{"compound": "(001) holmium bismuthide surface", "space_group": "No. 225", "system": "6.3 Å slab", "method": "WC", "net magnetization [μ_B/atom]": 1.88}
{"compound": "Li6VBr8", "space_group": "Fm-3m", "method": "rSCAN", "net magnetization [μ_B/atom]": 0.20}
{"compound": "ScCuAsCl", "space_group": "No. 160", "method": "PBE+D3(BJ)", "net magnetization [μ_B/atom]": 0.13}
{"compound": "(001) bcc iron surface", "space_group": "No. 229", "system": "14.2 Å slab", "method": "RPBE", "net magnetization [μ_B/atom]": 2.52}
{"compound": "CuSnO2", "space_group": "I4mm", "system": "(100) surface, 7.7 Å film", "method": "DFT-PBEsol", "net magnetization [μ_B/atom]": 0.07}
{"compound": "(100) AlNiCo2 surface", "space_group": "No. 139", "system": "7.0 Å slab", "method": "DFT (LDA)", "net magnetization [μ_B/atom]": 0.73}
{"compound": "Ni2Pt3PdCo2", "space_group": "No. 38", "method": "rVV10", "net magnetization [μ_B/atom]": 0.81}
{"compound": "Fe2AsCl", "space_group": "P4mm", "method": "PBE+D3(BJ)", "net magnetization [μ_B/atom]": 1.16}